Simulation summary

ωB97M-V/SMD//B3LYP-D4 predicts that the first transition state in the aqueous cleavage of the Si-N bond of Si(OSiH3)2(NH2)-NHSiH3 (a cluster model of silicon oxynitride) by acid hydrolysis with H3O⁺ (3 further explicit waters, etchant at 1 mol/L, associative path; at this point: Si-O forms) has a Si-N Wiberg bond order (bond to the leaving group) of 0.80, an intrinsic atomic orbital charge on the central Si of 1.84 e, an intrinsic atomic orbital charge on the leaving N of -1.17 e and a Si-O Wiberg bond order (forming bond) of 0.20. ωB97M-V/SMD//B3LYP-D4 predicts that transition state 3 for aqueous-phase rupture of the Si–N bond by NH3 in a Si(NHSiH3)2F-NHSiH3 cluster representing silicon nitride (3 further explicit waters, etchant at 1 mol/L, associative path; at this point: Si-N forms) has a Si-N Wiberg bond order (bond to the leaving group) of 0.42, an intrinsic atomic orbital charge on the central Si of 1.78 e, an intrinsic atomic orbital charge on the leaving N of -0.92 e and a Si-N Wiberg bond order (forming bond) of 0.11. ωB97M-V/SMD//B3LYP-D4 gives the third transition state in the aqueous cleavage of the Si-N bond of Si(OSi(OH)3)(OH)2-NHSiH3 (a cluster model of nitride with silica on it) by OH⁻ (3 further explicit waters, etchant at 1 mol/L, associative path; at this point: Si-N breaks) a Si-N Wiberg bond order (bond to the leaving group) of 0.22, an intrinsic atomic orbital charge on the central Si of 1.89 e and an intrinsic atomic orbital charge on the leaving N of -0.96 e. ωB97M-V/SMD//B3LYP-D4 predicts that the third intermediate in the aqueous cleavage of the Si-N bond of Si(NH2)3-NHSiH3 (a cluster model of silicon nitride) by water (helped by F⁻) (3 further explicit waters, etchant at 1 mol/L, associative path; at this point: adduct) has a Si-N Wiberg bond order (bond to the leaving group) of 0.38, an intrinsic atomic orbital charge on the central Si of 1.70 e, an intrinsic atomic orbital charge on the leaving N of -0.95 e and a Si-O Wiberg bond order (new bond) of 0.89. ωB97M-V/SMD//B3LYP-D4 gives the first transition state encountered when liquid water cleaves the Si-N bond of Si(OH)3-NHSi(CH3)3 (a cluster representing SiCN) (3 further explicit waters, in pure water, associative path; at this point: Si-O forms and 2 H transfers) a Si-N Wiberg bond order (bond to the leaving group) of 0.51, an intrinsic atomic orbital charge on the central Si of 1.86 e, an intrinsic atomic orbital charge on the leaving N of -0.92 e and a Si-O Wiberg bond order (forming bond) of 0.24. ωB97M-V/SMD//B3LYP-D4 predicts that the fourth intermediate in the aqueous cleavage of the Si-N bond of Si(NHSiH3)2(OH)-NHSiH3 (a cluster model of silicon nitride) by water (helped by H3PO4) (3 further explicit waters, etchant at 1 mol/L, associative path; at this point: adduct) has a Si-N Wiberg bond order (bond to the leaving group) of 0.41, an intrinsic atomic orbital charge on the central Si of 1.73 e and an intrinsic atomic orbital charge on the leaving N of -0.92 e. ωB97M-V/SMD//B3LYP-D4 predicts that the first intermediate formed when water, aided by H3PO4, cleaves the Si-N bond of the silicon nitride model cluster Si(NHSiH3)2(OH)-NHSiH3 in aqueous solution (3 further explicit waters, etchant at 1 mol/L, associative path; at this point: adduct) has a Si-N Wiberg bond order (bond to the leaving group) of 0.39, an intrinsic atomic orbital charge on the central Si of 1.74 e and an intrinsic atomic orbital charge on the leaving N of -0.93 e. ωB97M-V/SMD//B3LYP-D4 predicts that the second transition state in the aqueous cleavage of the Si-N bond of Si(NH2)3-NHSi(NH2)3 (a cluster model of silicon nitride) by OH⁻ (3 further explicit waters, etchant at 1 mol/L, associative path; at this point: H transfer) has a Si-N Wiberg bond order (bond to the leaving group) of 0.69, an intrinsic atomic orbital charge on the central Si of 1.70 e and an intrinsic atomic orbital charge on the leaving N of -1.18 e.